{"compound": "intermetallic RuAl8", "system": "film, in (100) orientation,, approximately 13 Å thick, {110} in cubic notation, with cobalt replacing the outermost aluminum", "method": "N12", "net magnetic moment [μB per atom]": 0.09}